Calculated properties

We ran DFT-r2SCAN on Hf<sub>2</sub>V<sub>2</sub>WO<sub>12</sub> [Pbcn] (remark: with a line 98% as strong at 764 cm⁻¹) and found that its ν (strongest IR line) is 788 cm^-1.